Task: estimate the r²SCAN result for CsZnPdF5 in Imma.
Answer: density of states effective mass for electrons 2.8 m_e, effective conduction band density of states (300 K) 1.2e+20 per cm³, gap to the next-higher conduction band 0.25 eV, hole eff. mass 1.3 m_e, m*_DOS,h 2.8 m_e and Nv at 300 K 1.2e+20 per cm³

Q: What does r²SCAN give for H7K3Os in Fmm2?
A: The density of states effective mass for electrons is 0.83 m_e, the effective conduction band density of states (300 K) is 1.9e+19 per cm³, the gap to the next-higher conduction band is 0.38 eV, the hole eff. mass is 16 m_e, the m*_DOS,h is 22 m_e and the Nv at 300 K is 2.5e+21 per cm³.

Task: estimate the r²SCAN+U result for As2MnO6 in P-31m.
Answer: density of states effective mass for electrons 0.37 m_e, effective conduction band density of states (300 K) 5.7e+18 per cm³, splitting between the lowest CB and the next like-spin CB 1.49 eV, hole eff. mass 11 m_e, m*_DOS,h 15 m_e and Nv at 300 K 1.5e+21 per cm³

Task: estimate the r²SCAN+rVV10 result for Fr3O4Tc in Pmn2_1.
Answer: density of states effective mass for electrons 0.48 m_e, effective conduction band density of states (300 K) 8.3e+18 per cm³, splitting between the lowest CB and the next like-spin CB 0.51 eV, hole eff. mass 39 m_e, m*_DOS,h 15 m_e and Nv at 300 K 1.5e+21 per cm³

Q: What does r²SCAN+rVV10 give for H12N3O7P in R3c?
A: The density of states effective mass for electrons is 1.8 m_e, the effective conduction band density of states (300 K) is 6.1e+19 per cm³, the gap to the next-higher conduction band is 0.38 eV, the hole eff. mass is 7.9 m_e, the m*_DOS,h is 10 m_e and the Nv at 300 K is 8.5e+20 per cm³.

Task: estimate the r²SCAN result for Ag2F8PuSr in Pmmm.
Answer: density of states effective mass for electrons 41 m_e, effective conduction band density of states (300 K) 6.5e+21 per cm³, splitting between the lowest CB and the next like-spin CB 0.00 eV, hole eff. mass 12 m_e, m*_DOS,h 11 m_e and Nv at 300 K 8.8e+20 per cm³

Task: estimate the r²SCAN result for ordered RbMg0.5Hg0.5F3 in Fm-3m.
Answer: density of states effective mass for electrons 0.63 m_e, effective conduction band density of states (300 K) 1.3e+19 per cm³, hole eff. mass 6.2 m_e, m*_DOS,h 21 m_e, Nv at 300 K 2.4e+21 per cm³ and splitting of the top two valence bands 0.00 eV

Q: What does r²SCAN+rVV10 give for Cl2F2RbSb in P2/c?
A: The density of states effective mass for electrons is 1.4 m_e, the effective conduction band density of states (300 K) is 3.9e+19 per cm³, the gap to the next-higher conduction band is 0.87 eV, the hole eff. mass is 2.2 m_e, the m*_DOS,h is 4.6 m_e and the Nv at 300 K is 2.5e+20 per cm³.

Task: estimate the r²SCAN+rVV10 result for Br6CdSr2 in P-3.
Answer: density of states effective mass for electrons 0.43 m_e, effective conduction band density of states (300 K) 7.1e+18 per cm³, gap to the next-higher conduction band 1.92 eV, hole eff. mass 3.0 m_e, m*_DOS,h 5.9 m_e and Nv at 300 K 3.6e+20 per cm³

Q: What does r²SCAN+U give for InMoO4 in P21/c?
A: The density of states effective mass for electrons is 1.8 m_e, the effective conduction band density of states (300 K) is 6e+19 per cm³, the splitting between the lowest CB and the next like-spin CB is 0.06 eV, the exchange splitting between the conduction band minima of the two spin channels is 0.51 eV, the hole eff. mass is 3.9 m_e and the m*_DOS,h is 4.7 m_e.

Q: What does r²SCAN give for La3O7Ta in Cmmm?
A: The density of states effective mass for electrons is 3.4 m_e, the effective conduction band density of states (300 K) is 1.6e+20 per cm³, the gap to the next-higher conduction band is 0.10 eV, the hole eff. mass is 1.9 m_e, the m*_DOS,h is 5.8 m_e and the Nv at 300 K is 3.5e+20 per cm³.

Q: What does r²SCAN give for K2O7P2Sn in P2_1/c?
A: The density of states effective mass for electrons is 2.4 m_e, the effective conduction band density of states (300 K) is 9.6e+19 per cm³, the gap to the next-higher conduction band is 0.00 eV, the hole eff. mass is 25 m_e, the m*_DOS,h is 19 m_e and the Nv at 300 K is 2.1e+21 per cm³.

Task: estimate the r²SCAN result for Ca2HfO6Pb in P2_1/c.
Answer: density of states effective mass for electrons 0.60 m_e, effective conduction band density of states (300 K) 1.2e+19 per cm³, gap to the next-higher conduction band 0.25 eV, hole eff. mass 4.0 m_e, m*_DOS,h 7.3 m_e and Nv at 300 K 5e+20 per cm³

Task: estimate the r²SCAN+rVV10 result for P6Sn2Sr5 in Pbam.
Answer: density of states effective mass for electrons 0.19 m_e, effective conduction band density of states (300 K) 2e+18 per cm³, gap to the next-higher conduction band 0.44 eV, hole eff. mass 0.63 m_e, m*_DOS,h 2.5 m_e and Nv at 300 K 1e+20 per cm³

Q: What does r²SCAN give for BaCaSn in P6_3mc?
A: The density of states effective mass for electrons is 0.65 m_e, the effective conduction band density of states (300 K) is 1.3e+19 per cm³, the gap to the next-higher conduction band is 1.34 eV, the hole eff. mass is 0.59 m_e, the m*_DOS,h is 1.7 m_e and the Nv at 300 K is 5.4e+19 per cm³.

Task: estimate the r²SCAN+rVV10 result for CsCl2 in I4/mmm.
Answer: density of states effective mass for electrons 4.8 m_e, effective conduction band density of states (300 K) 2.7e+20 per cm³, gap to the next-higher conduction band 2.46 eV, hole eff. mass 1.4 m_e, m*_DOS,h 5.5 m_e and Nv at 300 K 3.2e+20 per cm³

Q: What does r²SCAN+rVV10 give for C12H16N2O12 in P-1?
A: The density of states effective mass for electrons is 7.3 m_e, the effective conduction band density of states (300 K) is 5e+20 per cm³, the gap to the next-higher conduction band is 1.05 eV, the hole eff. mass is 45 m_e, the m*_DOS,h is 21 m_e and the Nv at 300 K is 2.5e+21 per cm³.

Task: estimate the r²SCAN+U+rVV10 result for Fr2I5V in Fmm2.
Answer: density of states effective mass for electrons 15 m_e, effective conduction band density of states (300 K) 1.5e+21 per cm³, splitting between the lowest CB and the next like-spin CB 0.28 eV, hole eff. mass 1.9 m_e, m*_DOS,h 2.7 m_e and Nv at 300 K 1.1e+20 per cm³

Q: What does r²SCAN give for ordered Sr0.5Ca1.5LaSbO6 in P1?
A: The density of states effective mass for electrons is 0.63 m_e, the effective conduction band density of states (300 K) is 1.3e+19 per cm³, the gap to the next-higher conduction band is 0.20 eV, the hole eff. mass is 5.4 m_e, the m*_DOS,h is 6.6 m_e and the Nv at 300 K is 4.3e+20 per cm³.

Task: estimate the r²SCAN+rVV10 result for C12H12BrPS in P-1.
Answer: density of states effective mass for electrons 5.6 m_e, effective conduction band density of states (300 K) 3.3e+20 per cm³, gap to the next-higher conduction band 0.15 eV, hole eff. mass 8.2 m_e, m*_DOS,h 7.3 m_e and Nv at 300 K 4.9e+20 per cm³

Task: estimate the r²SCAN+rVV10 result for Cl2HgNa2O in Cmcm.
Answer: density of states effective mass for electrons 0.71 m_e, effective conduction band density of states (300 K) 1.5e+19 per cm³, gap to the next-higher conduction band 2.39 eV, hole eff. mass 5.7 m_e, m*_DOS,h 11 m_e and Nv at 300 K 9.7e+20 per cm³

Task: estimate the r²SCAN+U result for Mn3(AsO4)2 in P21/c.
Answer: density of states effective mass for electrons 0.24 m_e, effective conduction band density of states (300 K) 3e+18 per cm³, splitting between the lowest CB and the next like-spin CB 1.85 eV, exchange splitting between the conduction band minima of the two spin channels 0.22 eV, hole eff. mass 3.8 m_e and m*_DOS,h 5.6 m_e

Q: What does r²SCAN give for La2Mo3O12 in P-42_1m?
A: The density of states effective mass for electrons is 2.3 m_e, the effective conduction band density of states (300 K) is 8.6e+19 per cm³, the gap to the next-higher conduction band is 0.20 eV, the hole eff. mass is 26 m_e, the m*_DOS,h is 24 m_e and the Nv at 300 K is 3e+21 per cm³.

Q: What does r²SCAN give for BNaO3Ra in C2/m?
A: The density of states effective mass for electrons is 0.45 m_e, the effective conduction band density of states (300 K) is 7.7e+18 per cm³, the gap to the next-higher conduction band is 1.99 eV, the hole eff. mass is 8.2 m_e, the m*_DOS,h is 13 m_e and the Nv at 300 K is 1.2e+21 per cm³.

Task: estimate the r²SCAN+U result for Li4MnO4 in P-1.
Answer: density of states effective mass for electrons 2.1 m_e, effective conduction band density of states (300 K) 7.6e+19 per cm³, splitting between the lowest CB and the next like-spin CB 0.20 eV, exchange splitting between the conduction band minima of the two spin channels 1.61 eV, hole eff. mass 3.1 m_e and m*_DOS,h 2.2 m_e

Q: What does r²SCAN+rVV10 give for KAgZn2Cl6 in C2/c?
A: The density of states effective mass for electrons is 0.42 m_e, the effective conduction band density of states (300 K) is 6.9e+18 per cm³, the gap to the next-higher conduction band is 1.56 eV, the hole eff. mass is 6.8 m_e, the m*_DOS,h is 5.9 m_e and the Nv at 300 K is 3.6e+20 per cm³.

Task: estimate the r²SCAN result for B2O6SnZr in R-3.
Answer: density of states effective mass for electrons 3.8 m_e, effective conduction band density of states (300 K) 1.9e+20 per cm³, gap to the next-higher conduction band 0.11 eV, hole eff. mass 1.7 m_e, m*_DOS,h 5.4 m_e and Nv at 300 K 3.1e+20 per cm³

Q: What does r²SCAN give for AlGe2NaO6 in C2/c?
A: The density of states effective mass for electrons is 0.43 m_e, the effective conduction band density of states (300 K) is 7e+18 per cm³, the gap to the next-higher conduction band is 1.81 eV, the hole eff. mass is 4.7 m_e, the m*_DOS,h is 8.7 m_e and the Nv at 300 K is 6.4e+20 per cm³.

Task: estimate the r²SCAN result for O26S4Te4Y4 in P-1.
Answer: density of states effective mass for electrons 3.4 m_e, effective conduction band density of states (300 K) 1.6e+20 per cm³, gap to the next-higher conduction band 0.59 eV, hole eff. mass 6.6 m_e, m*_DOS,h 6.5 m_e and Nv at 300 K 4.1e+20 per cm³

Task: estimate the r²SCAN+rVV10 result for TlNpH2Br8 in P-1.
Answer: density of states effective mass for electrons 13 m_e, effective conduction band density of states (300 K) 1.1e+21 per cm³, splitting between the lowest CB and the next like-spin CB 0.02 eV, hole eff. mass 18 m_e, m*_DOS,h 9.0 m_e and Nv at 300 K 6.8e+20 per cm³

Task: estimate the r²SCAN+rVV10 result for FH8N2O3P in Pna2_1.
Answer: density of states effective mass for electrons 0.54 m_e, effective conduction band density of states (300 K) 9.9e+18 per cm³, gap to the next-higher conduction band 1.08 eV, hole eff. mass 8.8 m_e, m*_DOS,h 9.8 m_e and Nv at 300 K 7.7e+20 per cm³

Q: What does r²SCAN+U give for F2OV in P1?
A: The density of states effective mass for electrons is 11 m_e, the effective conduction band density of states (300 K) is 9.1e+20 per cm³, the splitting between the lowest CB and the next like-spin CB is 0.26 eV, the exchange splitting between the conduction band minima of the two spin channels is 0.39 eV, the hole eff. mass is 10 m_e and the m*_DOS,h is 7.7 m_e.